Calculated properties

Compound, Symmetry, Functional, Enthalpy of mixing ΔH_mix from the P2/c end members GaTaO4 and GaNbO4 [meV per atom]
Ga4Ta3NbO16, C2, r2SCAN, -0.151